First-principles data

Cl at the Ir(111)/TaN(0001) coincidence interface with N-terminated WC-type TaN, one solute atom per 1.02 nm², matched at 16:13 surface cells, rotated by 13.9°, TaN strained by 2.7% and 2.7%
functional: r2SCAN meta-GGA
remark: not checked against measurements; an idealized interface, with no sites tried inside the TaN; the fracture surfaces are metastable; the host has moments that may be an artifact
ΔE_seg^s, bulk Ir substitutional site → Ir fracture surface (negative if segregation is favored): -6.61 eV

tungstic oxide in #14, Ca_{W}, in the growth that favours it most, with chemical potentials relative to the elements of -6.87 eV for Ca and -5.96 eV for W
functional: r2SCAN with HSE06 band edges
remark: not checked against measurements
formation energy at the VBM for charge state -2: 9.89 eV
defect formation enthalpy with the Fermi energy at midgap: 6.78 eV